First-principles data

Q: What does r2SCAN+rVV10 give for tetragonal RbIr2B2 in I4/mmm, No. 139?
A: The magnetization M is 0.00 μB/atom.

Q: What does HSE06 give for orthorhombic TiSn3O8 in Pmm2, No. 25?
A: The theoretical Eg is 3.49 eV.

Q: What does RPA, on RPBE's structures give for a (113)-oriented surface of orthorhombic ordered TiGe0.5Si1.5 in Amm2, No. 38 (sites: 1)?
A: The hydrogen adsorption energy in the random phase approximation is -0.20 eV.

Q: What does HSE06 give for CaAl2O4-II?
A: The theoretical smallest direct gap is 6.30 eV.

Task: estimate the r2SCAN+rVV10 result for Sr3(BO3)P in P63/mmc.
Answer: bulk elastic modulus 63 GPa

Q: What does r2SCAN give for a (101)-oriented surface of orthorhombic Zr2GaSi3 in Pmma, No. 51?
A: The surface energy σ is 1.62 J/m².

Task: estimate the r2SCAN+U result for monoclinic ZnV3O8 in C2/c, No. 15.
Answer: G-modulus 45 GPa and E-modulus 120 GPa

Q: What does r2SCAN give for the (3-2-12) surface of Sc2Zr5O13 in R3?
A: The surface energy σ is 1.06 J/m².

Task: estimate the r2SCAN+rVV10 result for KPb6TcS24 in Pm (remark: the magnetic order is undecided).
Answer: maximum on-site magnetic moment 1.71 Bohr magnetons, μ0M 0.06 T and energy gain of the FM state over the most stable alternative spin configuration -4 meV per magnetic atom

Q: What does r2SCAN give for PrPtSn in P-62m?
A: The volume per atom is 23.3 Å3/atom.

Task: estimate the r2SCAN+rVV10 result for hexagonal YPdSb in P63mc, No. 186.
Answer: ρ 7.91 g/cm3, energy above the lowest-energy combination of other phases 45 meV/atom, cohesion energy 5.06 eV atom⁻¹ and electronic density of states at the Fermi level N(EF) 0.08 per eV per atom

Task: estimate the HSE06 result for monoclinic LiCu3Ti2O6 in C2/m, No. 12.
Answer: theoretical Eg 2.48 eV

Task: estimate the r2SCANh result for orthorhombic GdSn22TaO48 in Cmm2, No. 35 (remark: the magnetic order is undecided).
Answer: maximum on-site magnetic moment 6.83 Bohr magnetons and μ0M 0.09 T

Q: What does r2SCAN+U give for CsFeSiO4 in Pna21?
A: The magnetization M is 0.00 μB/atom.

Q: What does r2SCAN give for CrZrO5 in Pnma?
A: The magnetization M is 0.00 μB/atom.

Task: estimate the r2SCAN result for tetragonal CrV2O4 in I41/amd, No. 141.
Answer: magnetization M 1.14 μB/atom

Task: estimate the r2SCAN+rVV10 result for the (021) surface of AlSbO4 in P21212.
Answer: surface energy σ 1.96 J/m²

Task: estimate the r2SCAN+rVV10 result for triclinic ordered Mg0.2Hg0.8Se0.1S0.9 in P1, No. 1.
Answer: E_f -0.49 eV atom⁻¹

Task: estimate the r2SCAN result for triclinic Ta3VSb12O32 in P1, No. 1.
Answer: ρ 6.73 g/cm3, energy above the lowest-energy combination of other phases 8 meV/atom and cohesion energy 5.00 eV atom⁻¹

Q: What does r2SCAN give for tetragonal Pd5AuPb2 in P4/mmm, No. 123?
A: The G-modulus is 32 GPa and the E-modulus is 88 GPa.

Q: What does the study of adsorption in HSE06 (starting from r2SCAN's structures) give for a (0001)-oriented surface of rhombohedral Ti2Ta5W2Hg2B16 in R-3m, No. 166?
A: The hybrid-DFT (HSE06) adsorption energy for *O is 2.51 eV.

Q: What does r2SCAN give for Ni8PdPt3Ir4O32 in Pmm2?
A: The maximum on-site magnetic moment is 1.49 Bohr magnetons, the μ0M is 0.01 T, the abs((N_↑ − N_↓)/(N_↑ + N_↓)) at EF is 12 % and the energy gain of the FM state over the most stable alternative spin configuration is -8 meV per magnetic atom.

Q: What does PBEsol give for cubic CsK2 in Fd-3m, No. 227?
A: The magnetization M is 0.00 μB/atom.

Q: What does r2SCAN give for the (130) surface of CsCuHfS3 in Cmcm?
A: The surface energy σ is 0.40 J/m².